Q: What does MS-PBEl give for hexagonal Zr2W3N5 (space group #187)?
A: The density of states within about 0.2 eV of the Fermi energy is 0.269 states/eV per atom.